Calculated properties

According to r²SCAN+rVV10, MoO2Cl2 adsorbed on a full inhibitor layer of butylamine (bound by BuNH2 → C4H10N* + ½ H2; 5.9 per nm²), less one molecule per cell, on bare Mo(110) (1.54 nm² cell) (remark: it binds more strongly between the inhibitors; the adsorbed precursor is ionized, so this holds only at about one per cell) has a shortest O–H distance between the molecule and an inhibitor (O in the molecule, H in the inhibitor) of 2.37 Å, a Mo height of the precursor above the pristine layer's top heavy atom of 1.0 Å and a Bader charge of the adsorbate of -0.53 e.